We ran LDA on a (110)-oriented surface of FeNiZn2 (P4/mmm) (3.7 Å thick film) and found that its magnetic moment is 0.59 μB per atom.